Computed values

| crystal | case | method | remark | adsorbate-induced VL shift vs. the surface before adsorption [eV] |
|---|---|---|---|---|
| α-cristobalite SiO2(101) slab terminated by 2.4 Me3SiO and 2.4 OH groups per nm² of surface | intact adsorbed BuNH2, adsorbed at an areal density of 0.61/nm² | r2SCAN on r2SCAN+rVV10 geometries | one of several forms of this termination | -0.22 |
| hydroxylated (001) face of anatase-phase TiO2 bearing 4.7 terminal OH groups per square nanometer | intact adsorbed BuPO3H2, adsorbed at an areal density of 0.78/nm² | r2SCAN on r2SCAN+rVV10 geometries | the real surface's full reconstruction is left out | -0.63 |
| hexagonal La2O3(0001) hydroxylated to 10.0 OH groups/nm² | reacted SiMe3Cl (split into C3H9Si (on O) and Cl (on La)), adsorbed at an areal density of 0.83/nm² | r2SCAN on r2SCAN+rVV10 geometries | one of several forms of this termination; the surface is metastable, as it has a lower form; other products may be lower | 0.72 |
| clean 4H-SiC(11-20) surface | reacted GaMe3 (split into C2H6Ga (on C) and CH3 (on Si)), adsorbed at an areal density of 0.93/nm² | r2SCAN on r2SCAN+rVV10 geometries | other products may be lower | -0.67 |
| β-Si3N4(0001) (6.0 OH/nm², 6.0 NH/nm²) | intact adsorbed GaMe3, adsorbed at an areal density of 0.67/nm² | r2SCAN on r2SCAN+rVV10 geometries | the surface is metastable, as it has a lower form | -0.11 |
| (111)-oriented bixbyite Y2O3 with a bare surface | reacted EtSH (split into C2H5S (on Y) and H (on O)), adsorbed at an areal density of 0.52/nm² | r2SCAN on r2SCAN+rVV10 geometries | other products may be lower | -0.22 |
| hydroxylated (-111) surface of monoclinic HfO2 with 2.3 terminal and 2.3 bridging OH groups per nm² | intact adsorbed TaF5, adsorbed at an areal density of 0.76/nm² | r2SCAN on r2SCAN+rVV10 geometries | partly dissociated, with a bond stretched by over 18%; a bond of the surface opens | 0.42 |
| H–Si(110) (one Si–H bond per top-layer atom) | reacted NF3 (split into F2HN (with H from the slab, with no bond to the surface) and F (on Si)), adsorbed at an areal density of 0.80/nm² | r2SCAN on r2SCAN+rVV10 geometries | other products may be lower | 0.30 |